First-principles data

Y5Sc4In4 [I4/m, No. 87]; vdW-DF3-opt1; density of electronic states g(E) within roughly 0.4 eV on either side of the Fermi level 1.171 states/eV per atom
(11-20)-oriented copper gallium telluride surface [P3m1, No. 156], 8.5 Å film; DFT (LDA) (remark: doubtful: it includes the strain energy of another functional's geometry); γ_surf 0.4 J m-2
TaNb6Pd [I4/mmm, No. 139], neutral antisite Pd on the Ta sublattice (Pd_{Ta}), 32-atom cell; BEEF-vdW; density of electronic states g(E) within roughly 0.4 eV on either side of the Fermi level 0.972 states/eV per atom
TaSn2S2Se4 [P3m1, No. 156]; mBEEF; density of electronic states g(E) within roughly 0.4 eV on either side of the Fermi level 0.232 states/eV per atom
Mg4IrCu2 [R-3m], (0001) surface, 21.1 Å film; DFT (LDA); E_vac − EF 3.5 eV
zeta-Cu10Sn3 [P6_3/m, No. 176], substitutional Al impurity at the Sn site (Al_{Sn}), 1 in 6; DFT (r2SCAN); unit cell dimension a 7.226 Å; lattice constant c 7.836 Å; average of the 13 shortest interatomic distances from the doping site 2.686 Å; lattice volume change on a per-atom basis -1.842 %
Tl2InN3O6 [C2, No. 5]; DFT-PBEsol (remark: doubtful); mean electronic dielectric constant ε∞ 5.449; static refractive index n(0) averaged over directions 2.334
TaTiRu2 [P4/mmm, No. 123]; RPA@r2SCAN; formation energy referenced to the Pm-3m phases of TiRu and TaRu -35.17 meV/atom
1T-titanium ditelluride, substitutional Bi impurity at the Te site (Bi_{Te}), 1 in 18; r2SCAN+rVV10; density of electronic states g(E) within roughly 0.4 eV on either side of the Fermi level 0.465 states/eV per atom
Sr2PtPd3 [R-3m, No. 166], substitutional Zn impurity at the Pt site (Zn_{Pt}), 1 in 4; DFT (r2SCAN); density of electronic states g(E) within roughly 0.4 eV on either side of the Fermi level 0.411 states/eV per atom
Ti12Ir2CuNi [Fm-3, No. 202]; MACE-MPA-0 (machine-learned potential); formation energy per atom -0.3 eV/atom
(101)-oriented silver tetraiodomercurate surface [I-42m, No. 121], 5.7 Å film; DFT (r2SCAN); γ_surf 0.1 J m-2
Ca2Rh3As [R-3m, No. 166]; r2SCAN+D3(BJ)-ATM; density of electronic states g(E) within roughly 0.4 eV on either side of the Fermi level 0.495 states/eV per atom
TiTaC [P3m1], (11-20) surface, 6.1 Å film; DFT-PBEsol; γ_surf 3.3 J m-2
Hf4Mn [I4/m, No. 87], neutral antisite Hf on the Mn sublattice (Hf_{Mn}), 25-atom cell, Hf-rich; MS0 (remark: doubtful: it includes the strain energy of another functional's geometry); formation energy E_f 1.2 eV
Nb2WS4Se2, substitutional P impurity at the Se site (P_{Se}) in a sheet, 1 in 8; DFT (LDA) (remark: doubtful: it includes the strain energy of another functional's geometry); substitution energy 1.6 eV
(001)-oriented Pd6AuIn5 surface [Immm, No. 71], 6.8 Å film; DFT-PBEsol; γ_surf 1.0 J m-2
Ga2Al4N3As3 [P3m1, No. 156], substitutional Si impurity at the As site (Si_{As}) (next to 1 Al and 3 Ga), 1 in 9; DFT-PBEsol; substitution energy 0.6 eV
In5GaP3As3 [Pm, No. 6], neutral antisite Ga on the In sublattice (Ga_{In}) (site 5 of 5), 24-atom cell, from the pure elements; optB88-vdW (remark: doubtful: it includes the strain energy of another functional's geometry); formation energy E_f -0.2 eV
Ir3RhAl6 [P3m1, No. 156], neutral Al vacancy (V_{Al}) (site 5 of 6), 30-atom cell; SCAN; density of electronic states g(E) within roughly 0.4 eV on either side of the Fermi level 0.467 states/eV per atom
Mg3Cd4S4Se3 [P1, No. 1]; DFT (r2SCAN); unit cell dimension a 4.174 Å; b lattice parameter 9.288 Å; lattice constant c 10.22 Å
vanadium diselenide, neutral Se vacancy (Vac_{Se}) in a sheet, 36-atom cell, V-rich; optPBE-vdW (remark: doubtful: it includes the strain energy of another functional's geometry); formation energy E_f 0.8 eV
LiNi2Si, film with its surfaces parallel to the (110) planes, about 10 Å thick, with Cu for the outermost Li; rMS-RPBEl; density of electronic states g(E) within roughly 0.2 eV on either side of the Fermi level 0.531 states/eV per atom
Zr3Ti2NbSn2Pb [Amm2]; DFT-PBEsol; formation energy per atom -0.3 eV/atom
YHBrI [P63mc], sheet, 1 layer; HISS (remark: doubtful); electron affinity (EA) 2.3 eV
Ga2Al4As5Sb [Cm], Si substituting for As (site 2 of 5), 1 in 15; DFT-PBEsol; substitution energy 1.6 eV
CsTcF6 [R-3m]; DFT (r2SCAN) (remark: doubtful: the average over energy may be far from the value at the Fermi level itself, and can even change the other way); density of electronic states g(E) within roughly 0.4 eV on either side of the Fermi level 1.044 states/eV per atom
Ru6Al5P [Immm, No. 71], neutral Ru vacancy (V_{Ru}) (next to 7 Al, 1 P and 6 Ru), 24-atom cell; DFT (r2SCAN); average displacement of first-nearest-neighbor atoms away from the defect site -0.005 Å; maximum host-atom displacement 0.139 Å
1T-palladium ditelluride, substitutional Be impurity at the Pd site (Be_{Pd}), 1 in 9; mBEEF (remark: doubtful: it includes the strain energy of another functional's geometry); substitution energy 1.4 eV
VTa2NbC4 [I-4m2, No. 119], neutral antisite vanadium on the Ta sublattice (site 1 of 2), 32-atom cell; DFT (r2SCAN); average displacement of first-nearest-neighbor atoms away from the defect site -0.032 Å; maximum host-atom displacement 0.157 Å
Sc3CoRh2Pt6 [C2/m, No. 12]; MACE-MPA-0 (machine-learned potential); mean atomic volume 16 Å³/atom
calcium hafnate [Cmcm, No. 63], substitutional Na impurity at the Ca site (Na_{Ca}) (4-fold site), 1 in 8; DFT-PBEsol; substitution energy 4.7 eV